wurtzite ZnO, N–N complex (N_{O}–N_{O}), charge -1, spin 1/2, about Cs symmetry, nucleus: Zn with 1 N at 1.93 Å and 3 O at 2.00 to 2.01 Å, 1.93 Å from the atom with the most spin, mean of 2 alike by PBEsol on HSE06 geometries (remark: the isotropic part lacks core polarization) -> ⁶⁷Zn Fermi contact parameter a -13.6 MHz, b(⁶⁷Zn) (hyperfine convention A∥ = a + 2b) -1.65 MHz